| formula | symmetry | case | method | remark | result |
|---|---|---|---|---|---|
| NiAs-type TiSe | P63/mmc | Al substituting for Ti, 1 in 18 | DFT (r2SCAN) | doubtful: the cells may differ in a second way, such as a distortion that only some of them made, so their differences needn't come from the stated change | average DOS within approximately ±0.4 eV of the Fermi level 0.751 states/eV per atom |
| WMo2Cr | P4mm | - | DFT (r2SCAN) | - | average DOS within approximately ±0.4 eV of the Fermi level 0.573 states/eV per atom |
| Pt2AgAuGa4 intermetallic | Pm | - | DFT (r2SCAN) | - | average DOS within approximately ±0.4 eV of the Fermi level 0.258 states/eV per atom; Hill-averaged shear modulus GH 40.83 GPa; isotropic Young's modulus in the Voigt–Reuss–Hill (VRH) scheme 109.8 GPa; excess enthalpy over a mechanical mixture of Pmc21 PtAuGa2 and Pmc21 PtAgGa2 -3.346 meV per atom; Poisson's ratio from the Hill-averaged bulk and shear moduli 0.344; vL (polycrystal) 3.772 km/s |
| SrMg4Pd2 intermetallic | P42/mnm | Ni dopant on a Pd site, sublattice concentration 1/8 | optPBE-vdW | - | average DOS within approximately ±0.4 eV of the Fermi level 0.440 states/eV per atom |
| Hf5Al intermetallic | P-62m | - | hybrid DFT (HSE06) | - | average DOS within approximately ±0.4 eV of the Fermi level 0.484 states/eV per atom |
| ZrTiZnGa intermetallic | I-4m2 | - | DFT (r2SCAN) | - | average DOS within approximately ±0.4 eV of the Fermi level 0.719 states/eV per atom |
| TiNi2Cu | P4/mmm | - | AM05 | - | average DOS within approximately ±0.4 eV of the Fermi level 0.543 states/eV per atom |
| Y2Zn2Al intermetallic | P4/mbm | - | hybrid DFT (HSE06) | - | average DOS within approximately ±0.4 eV of the Fermi level 0.646 states/eV per atom |
| Y6CoSn2 intermetallic | P31m | Cd dopant on a Sn site, sublattice concentration 1/6 | DFT (r2SCAN) | - | average DOS within approximately ±0.4 eV of the Fermi level 1.049 states/eV per atom |
| magnesium rhodium germanide (Mg3Rh3Ge) | R-3m | neutral Ge vacancy defect, supercell size: 28 atoms | DFT (r2SCAN) | - | average DOS within approximately ±0.4 eV of the Fermi level 0.283 states/eV per atom |
| Mg3Zr | P4/mmm | neutral Mg interstitial, 32-atom cell | hybrid DFT (HSE06) | - | average DOS within approximately ±0.4 eV of the Fermi level 0.448 states/eV per atom |
| LaZnIn intermetallic | P63mc | Hg dopant on an In site, sublattice concentration 1/8 | r2SCAN+SOC | - | average DOS within approximately ±0.4 eV of the Fermi level 0.464 states/eV per atom |